Calculated properties

At the PET-OMAD-S (machine-learned potential) level, substitutional Cd on the Sn site in Sc6AlSn (P4/mmm, tetragonal) (1 in 4) shows a substitution energy of 1.32 eV.
At the MACE-MPA-0 (machine-learned potential) level, substitutional Ti on the Y site in Y2Sc6O (Fm-3m, cubic) (1 in 8) shows a substitution energy of 0.21 eV.
According to r2SCAN+SOC, substitutional Zn on the Pd site in δ-Pd2Al3 (1 in 18) (remark: doubtful: it includes the strain energy of another functional's geometry) has a substitution energy of 1.81 eV.
At the vdW-DF2 level, substitutional Ir on the In site in In2S3 (R-3c, rhombohedral) (1 in 12) (remark: doubtful: it includes the strain energy of another functional's geometry) shows a substitution energy of 0.79 eV.
At the DFT-r2SCAN level, substitutional Ag on the Ru site in Ta6VRu (I4/mmm, tetragonal) (1 in 4) shows a substitution energy of 2.61 eV.
At the r2SCAN+SOC level, substitutional Ge on the Sn site in HfTaSn2S8 (C2/m, monoclinic) (1 in 4) (remark: doubtful: it includes the strain energy of another functional's geometry) shows a substitution energy of 0.71 eV.
According to MS-B86bl, Sn substituting for In in InGa5S6 (P3m1) (1 in 4) (remark: doubtful: it includes the strain energy of another functional's geometry) has a substitution energy of 1.53 eV.
According to r2SCAN-L, Ga substituting for Hg in HgSbTeI (Cm) (1 in 6) (remark: doubtful: it includes the strain energy of another functional's geometry) has a substitution energy of 0.42 eV.